Computed values

At the r²SCAN+D3(BJ) level, HfZrNbS6 (space group P312) shows a formation energy of -1.63 eV/atom.
At the r2SCAN meta-GGA level, an Al_Si center (site 2 of 3) in SnGe12Si3 (space group No. 156) (substitution level 1/9) shows a lattice constant a of 4.007 Å, a lattice constant c of 26.47 Å, a mean distance from the doped site to its 4 nearest neighbours of 2.477 Å and a change in volume per atom of 0.339 %.
According to HSE06 hybrid DFT, a neutral S vacancy (site 4 of 7) in CdZn7S7Se (space group P3m1) (48-atom cell) has a calculated widest gap near the Fermi level of 1.801 eV and a calculated gap between filled and empty levels of 1.801 eV.
At the HSE06 hybrid DFT level, Ga2B3N3As2 (space group No. 8) shows a density of states within about 0.4 eV of the Fermi level of 0.119 states/eV per atom.
At the rVV10 level, SrGe2P2 (space group No. 166) shows a lowest optical phonon at the zone centre (negative if imaginary) of 70.55 cm⁻¹.
According to PBEsol+D3(BJ), a nanosheet of Ga6Te2Se3S (space group No. 8) (number of layers: 1) (remark: doubtful) has an ionization potential of 5.40 eV.
According to HSE06 hybrid DFT, Li substituting for Ge (3-fold site) in a sheet of Ge2SeTe (12.5% Li) has a calculated widest gap near the Fermi level of 0.693 eV and a calculated gap between filled and empty levels of 0.000 eV.
At the r²SCAN+rVV10 level, a neutral Si-on-Sc antisite in Sc2AlSi2 (space group P4/mbm) (30-atom cell) shows a density of states within about 0.4 eV of the Fermi level of 0.372 states/eV per atom.